Simulation summary

With r²SCAN+rVV10 with HSE06 band edges, we obtain for BN(0001) (layered boron nitride structure) with a K(110) overlayer a barrier height Φ$_{Bn}$ of 1.17 eV.
Calculations on tetragonal Fe$_2$B(001) on top of cubic RuGe(100) with r²SCAN+rVV10 yield a closest atomic contact across the interface of 2.14 Å and an interface dipole barrier of 0.64 eV.
Calculations on phosphorus replacing silicon at the interface between Er$_3$Si$_5$(0001) and Si(111) (1.3 x 10^14 cm^-2) with r2SCAN (remark: a lone dopant may differ; an idealized interface; this method failed its lab check) yield an energy on the substitutional site in the interior of Si relative to the main interface site of 0.80 eV, an E(Si site, 6th atomic layer of Si) − E(main interface site) of 0.78 eV, a dopant energy on the Si lattice site in the third Si atomic layer from the interface, relative to the primary interface site of 0.72 eV, an energy change on moving the impurity from the main interface site to a substitutional site in the second atomic layer of Si of 0.74 eV, a relative energy when substituting for Si in the first Si atomic layer (main interface site = 0) of 0.31 eV and an interstitial site energy at the interface, referenced to the main interface site of 0.09 eV.
Calculations on P-3m1 La2O2S(0001) on Cmcm Ta3N5(001) with r²SCAN+rVV10 yield an ideal work of separation (W$_{sep}$) of 1.60 J/m², a closest atomic contact across the interface of 2.03 Å and an interface dipole barrier of -0.55 eV.
Calculations on amorphous ZrN$_{0.36}$O$_{1.45}$ in contact with 4H-SiC with r²SCAN with hybrid band edges (remark: a learned potential made the glass) yield a valence band offset (4H-SiC relative to ZrN0.36O1.45) of 1.128 eV.
Calculations on SrGe on Si(110) with r²SCAN with HSE06 band edges yield a barrier height Φ$_{Bn}$ of 0.54 eV and a barrier height Φ$_{Bp}$ of 0.58 eV.
With r²SCAN+rVV10 with HSE06 band edges, we obtain for the cubic AlP(100)/α-Bi$_2$Ti$_4$O$_{11}$(100) interface a valence band offset (AlP relative to Bi$_2$Ti$_4$O$_{11}$) of 2.09 eV and a conduction band offset (AlP relative to Bi$_2$Ti$_4$O$_{11}$) of 0.80 eV.
Calculations on a VCoSi/GaSb(110) stack with r²SCAN with HSE06 band edges (remark: this method failed its lab check) yield a barrier height Φ$_{Bn}$ of 0.30 eV and a barrier height Φ$_{Bp}$ of 0.24 eV.
With r²SCAN+rVV10, we obtain for tetragonal Ba$_2$ZnN$_2$(001) on top of orthorhombic BiInO$_3$(110) an ideal work of separation (W$_{sep}$) of 1.26 J/m², a closest atomic contact across the interface of 2.17 Å and an interface dipole barrier of -2.09 eV.
Calculations on amorphous Sc0.7Hf0.3O1.65 on GaN with dielectric-dependent PBE0 (remark: a learned potential made the glass) yield a theoretical gate dielectric bandgap of 5.965 eV.
Calculations on cubic ScAl$_3$(110)/tetragonal CuAlSe$_2$(101) with r²SCAN+rVV10 with HSE06 band edges (remark: this method failed a lab check: a barrier's change between two metals on one substrate) yield a barrier height Φ$_{Bn}$ of 1.09 eV and a barrier height Φ$_{Bp}$ of 1.22 eV.
Calculations on AlB2-type YSi$_2$(11$\bar{2}$0)/orthorhombic GeSe(100) with r²SCAN+rVV10 with HSE06 band edges (remark: this method failed a lab check: a barrier's change between two metals on one substrate) yield a barrier height Φ$_{Bn}$ of 0.47 eV and a barrier height Φ$_{Bp}$ of 0.86 eV.
Calculations on hexagonal MoTe$_2$(0001) on top of rhombohedral ZnPdF$_6$(0001) with r²SCAN+rVV10 yield an ideal work of separation (W$_{sep}$) of 0.72 J/m², a closest atomic contact across the interface of 1.92 Å and an interface dipole barrier of -3.50 eV.
With r²SCAN+rVV10 with HSE06 band edges, we obtain for the hexagonal ZnO(10$\bar{1}$0)/hexagonal MoTe$_2$(0001) interface a valence band offset (ZnO relative to MoTe$_2$) of -1.60 eV and a conduction band offset (ZnO relative to MoTe$_2$) of -0.28 eV.
Calculations on amorphous Zn$_{0.9}$Al$_{0.1}$O$_{0.76}$N$_{0.19}$ in contact with Si with dielectric-dependent PBE0 (remark: a learned potential made the glass; this method failed its lab check) yield a theoretical gate dielectric bandgap of 2.456 eV.
Calculations on monoclinic Lu$_2$WO$_6$(001) on top of cubic Si(110) with r²SCAN+rVV10 yield an ideal work of separation (W$_{sep}$) of 2.08 J/m², a closest atomic contact across the interface of 1.69 Å and an interface dipole barrier of -1.47 eV.